DFT results

At the rev-vdW-DF2 level, AlCl2* dissociation to AlCl* and Cl* on the Al/Co-terminated CoAl(110) surface at a preadsorbed P coverage of 5.5 nm⁻² (surface cell area 0.91 nm²) (remark: the saddle has no imaginary mode on a rigid slab; the surface itself rearranges) shows an Al-Cl bond length in the transition state (breaking bond) of 3.19 Å, a transition-state net Bader charge of the adsorbate of 0.31 e and a change in forward activation energy on including zero-point energy of -0.01 eV.

At the rev-vdW-DF2 level, the Al–Cl scission step Al(N(CH3)2)2Cl* → Al(N(CH3)2)2* + Cl* on the Al/Cu termination of η2-CuAl(001) (axes b < c < a) shows an Al-Cl bond length in the transition state (breaking bond) of 2.95 Å, a transition-state imaginary-mode wavenumber with immobile slab atoms, sign dropped of 83 cm^-1, a transition-state net Bader charge of the adsorbate of -0.64 e and a change in forward activation energy on including zero-point energy of -0.04 eV.